## OH-terminated α-cristobalite SiO2(101) with 4.9 OH nm⁻² as single silanols, reaction O-BMe2* + NH3 → O-BMe(NH2)* + CH4 (co-reactant's ligand exchange; following O-H* + BMe3 → O-BMe2* + CH4; the grafted B is bonded to one O of the surface), cell area 1.63 nm²
RPBE//r2SCAN+rVV10 results
remark: r2SCAN+rVV10 missed its lab check on barriers
E_act (adsorbed reactants → TS): 1.61 eV
ΔETS (vs. separated reactants): 1.10 eV
transition-state energy relative to the adsorbed products: 2.26 eV

## the first intermediate in the aqueous cleavage of the Ge-O bond of Ge(OGeH3)(OH)2-OGeH3 (a cluster model of GeO2) by HF2⁻, 3 further explicit waters, etchant at 1 mol/L, associative path; at this point: adduct
B3LYP-D4/C-PCM results
interatomic distance r(Ge-O) for the bond to the departing group: 1.883 angstrom
Ge–F bond distance (new bond): 1.892 angstrom
angle subtended at the central atom by the added group and the leaving group: 178 deg

## H loss from cyclo[CCH(O)CH2CH2CCHCH2CH2]* to the surface, giving cyclo[CCCH2CH2CCH(O)CH2CH2]* + H*, on Ir(100)
r2SCAN+rVV10//rev-vdW-DF2 results
remark: not checked against measurements
reaction energy at infinite separation of the adsorbed species: -0.64 eV

## WN (tungsten mononitride) [Pm-3m, No. 221], gallium substitutional on tungsten (Ga_W)
r2SCAN results
remark: not checked against measurements
Ga impurity formation energy, referenced to bulk Ga and bulk W: 2.72 eV

## ZrN (zirconium nitride) [Fm-3m, No. 225], Ru substituting for Zr at the cation-centred (111) coherent twin boundary
RPBE on r2SCAN geometries results
remark: not checked against measurements; the reference site may not be converged; a lower structure may be missing
E_seg at the site nearest the fault plane, negative for binding: -0.435 eV

## oxygen-vacancy–fluorine complex near the interface of an amorphous HfO2 film on amorphous SiO2, within non-crystalline SiO2, 1.5 Å from interface no. 1
HSE06 results
remark: one site in one model
net magnetic moment (spin only) in charge state -1: 0.00 μ_B
length of the shortest bond formed by the F atom, with Si, charge state -1: 1.610 angstrom
IAO atomic charge of F for the defect in charge state -1: -0.50 e

## amorphous InGaZnO_x (In/Ga/Zn molar ratio 1/1/4), O atom (neighbours Zn at 1.96 Å (which has 4 O), Zn at 2.04 Å (4 O), Zn at 2.05 Å (4 O), In at 2.14 Å (5 O); 2.43 Å from the defect) at an O vacancy (charge +2; the missing O was bonded to 1 In and 3 Zn; nearest metals Zn at 1.8 Å, Zn at 2.0 Å, Zn at 2.2 Å, In at 2.4 Å and Ga at 3.5 Å)
HSE06 ΔSCF on r2SCAN geometries results
remark: not checked against measurements; a learned potential made the glass; without the cell's charged background, about 0.2 eV higher per unit of positive charge
O 1s binding energy relative to the average for oxygen in the defect-free film: 0.28 eV

## Si–H cleavage through NH3-assisted water attack on Si(OH)3-H in aqueous solution, 3 additional explicit water molecules, 1 M etchant, associative mechanism
DLPNO-CCSD(T)/CBS//B3LYP-D4 plus ωB97M-V/SMD solvation results
remark: this method missed its lab check
relative free energy of the product complex (PC) at 25 °C, with the sum of the isolated reactants set to zero: -54.8 kJ/mol

## H_i near the SiO2/4H-SiC(0001) and (000-1) interfaces (structure model 3), 2.3 Å into the 4H-SiC from interface 2, the C face, (000-1), of 4H-SiC against SiO2, bonded to 1 C at charge +1, bonded to 3 Si at charge -1
HSE06 results
remark: one site in one model; its depth differs with its charge; this method missed its lab check
effective correlation energy U_eff at charge state 0: -1.27 eV

## bare In0.5Ga0.5As(110), surface In atom (bonded to 3 As, and to F of the adsorbate; 0.5 Å below the adsorbate-free surface's top heavy atom) beside reacted SF6 (split into F3S (with no bond to the surface), F (on In), F (on As) and F (on Ga)), coverage 0.69 per nm²
r2SCAN ΔSCF on r2SCAN+rVV10 geometries results
remark: its lab check passed, but had no case like this; the alloy is an ordered stand-in; other products may be lower
EB(In 3d5/2) − EB(substrate In 3d5/2): 0.33 eV
initial-state contribution to the In 3d5/2 core-level shift relative to the substrate peak: 0.04 eV
core-hole screening contribution to the In 3d5/2 BE shift relative to the substrate signal: 0.29 eV

## [Hf(C6H5O)(OH)(H2O)6]²⁺ in aqueous solution, dodecahedral, singlet, ligand bound by 1 phenolic O; ligand, in any protonation state: phenolate
B3LYP-D4/C-PCM with no outer waters results
length of the O–H bond to the most positive H atom: 0.971 angstrom
zero-point vibrational energy: 673.7 kJ/mol
CN of Hf: 8

## gas-phase ligand exchange Rh(EtCp)(chd) + AlH3 → RhH(chd) + AlH2(EtCp), chd: 1,3-cyclohexadiene
ωB97X-D3(BJ) results
d(Rh-C) for the reacting bond of reactant 1: 2.21 angstrom
Mayer bond order of the reacting Rh-C bond in the first reactant: 1.84
q(Rh) (Hirshfeld, reactant 1): 0.33 e
bond distance d(Al–H) (reactant 2, reacting bond): 1.59 angstrom
second-reactant Mayer bond order for the Al–H bond that undergoes reaction: 0.95
Al Hirshfeld charge (reactant 2): 0.49 e

## protonolysis reaction Mo(CH3O)F5(g) + CH3OH(g) → Mo(CH3O)2F4(g) + HF(g)
PBE0-D3(BJ)//ωB97X-D3(BJ) results
remark: the same calculation in ωB97M-V missed its lab check on activation energies
activation enthalpy at 298 K relative to the separated reactants on the singlet surface: 37.6 kJ/mol

## gas-phase dissociation In(NH2)(NHtBu)2⁺ → In(NHtBu)2 + NH2⁺
ωB97M-V//ωB97X-D3(BJ) results
remark: not checked against measurements
ΔE_diss(0 K): 6.87 eV

## MgZnO2 (Pmc2₁) with 12.5% Hf substitution for Zn (2.6×10²¹ cm⁻³), non-SOC calculation, ordered alloy host at its undoped r2SCAN lattice constants, periodic neutral impurity array
r2SCAN results
remark: not checked against measurements; the host is distorted throughout the cell
dopant-induced energy shift of the lowest-lying state split from the valence-band edge: -0.485 eV
Bloch spectral weight of the lowest level of the split VBM: 14 %
change in energy with doping of the next-to-lowest level arising from valence band edge splitting: -0.115 eV
SW of the 2nd-lowest VBM sublevel: 49 %

## tetragonal SrTiO3 [I4/mcm], Co on Ti's site, net spin 1 μB at charge 0 and 2 μB at charge -1, in a metastable form at charge -1
r2SCAN results
remark: the spin is unsure; a lower electronic state was found; the carrier changes its orbital on the way; depends on the cell's size; may include a distortion of the host itself; from an extrapolated curve; such barriers missed their lab check, and real ones can be far lower
classical electron trapping barrier from configuration-coordinate potential energy curves, defect charge 0 before capture: 0.00 eV

## amorphous In-Zn-O with In:Zn = 1:1, In atom (bonded to 6 O and 1 H; to 6 O without the defect; 2.07 Å from the defect) at an O vacancy holding two H (charge 0; as two H on metals; the missing O was bonded to 2 In and 2 Zn; nearest metals Zn at 2.0 Å, In at 2.1 Å, Zn at 2.5 Å, In at 2.7 Å and In at 3.4 Å)
r2SCAN results
remark: not checked against measurements; a learned potential made the glass; the structure isn't a minimum in HSE06; with the core hole its sign may differ
initial-state indium 1s core-electron binding energy minus its mean value in the film without defects: -0.04 eV
initial-state In 1s core-level binding energy shift relative to the same atom in the defect-free structure: -0.02 eV

## free-standing rs-ZnO(100) (bulk space group Fm-3m, thickness of 8 cation layers), cell: 2×2, cell area: 36 Å², HF uptake: 2 per face per cell
r2SCAN+rVV10 results
remark: not checked against measurements
cation interlayer relaxation Δd_1,2 vs. bulk (counted from the surface inward, top and bottom averaged): 26.1 %
cation interlayer relaxation Δd_2,3 vs. bulk (counted from the surface inward, top and bottom averaged): 0.3 %
cation interlayer relaxation Δd_3,4 vs. bulk (counted from the surface inward, top and bottom averaged): -0.1 %
cation interlayer relaxation Δd_4,5 vs. bulk (counted from the surface inward, top and bottom averaged): 0.1 %

## vacant Al site close to the coherent, pseudomorphic Al0.25Ga0.75N/GaN(0001) interface, 1.6 Å into Al0.25Ga0.75N from interface 1, Ga-face (0001) GaN against Al0.25Ga0.75N, site bonded to 4 N
TASK results
remark: one site in one model; a broken-symmetry spin state; the same calculation in HSE06 missed its lab check
effective correlation energy U_eff at charge state 0: 0.87 eV

## ordered In0.75Al0.25As [P-43m, No. 215], bismuth substitutional on indium (Bi_In), ordered alloy
r2SCAN+rVV10 with HSE06 band edges results
remark: such peaks were too low in GaN
emission peak energy for radiative hole capture in charge state 0: 0.58 eV

## V2N (divanadium nitride) [P-31m, No. 162], diffusion of interstitial carbon, on the way C takes a site of N and pushes that atom out, at the highest saddle for diffusion in three dimensions, C next to 6 V
r2SCAN results
shortest C-V interatomic distance: 1.80 angstrom
distance between the C atom and the closest V site of the perfect lattice: 1.36 angstrom
C hop length: 2.82 angstrom

## clean Cu(111), reaction AlMe2* → AlMe* + Me* (further dissociation; following AlMe3 → AlMe2* + Me*; the grafted Al is bonded to three Cu of the surface), 0.88 nm² supercell
RPBE//r2SCAN+rVV10 results
remark: not checked against measurements
E_rxn: 0.49 eV

## 4H-silicon carbide, vanadium substitutional on silicon neighboring a boron substitutional on silicon, 4H polytype, charge -1, spin 1/2, on the hexagonal site of Si and the quasi-cubic site of Si, about C1 symmetry, nucleus: Si with 4 C at 1.87 to 1.90 Å, 3.2 Å from the atom with the most spin
DD-PBE0 on HSE06 geometries results
site spin magnetisation (Voronoi-cell integration): 0.009 electrons

## Pd2Si [P-62m], dissolved Zn, rich limits set by the pure elements or spontaneous vacancies, ignoring other compounds
optB86b-vdW on r2SCAN geometries results
remark: not checked against measurements; this route is in doubt
activation energy for interstitial diffusion at equilibrium under Pd-rich conditions, referenced to the most stable site: 4.82 eV
activation energy for interstitial diffusion at equilibrium under Si-rich conditions, referenced to the most stable site: 3.57 eV